{"compound": "Ni2AuCu3", "space_group": "P4/mmm", "method": "hybrid DFT (HSE06)", "E_f [eV atom⁻¹]": 0.1}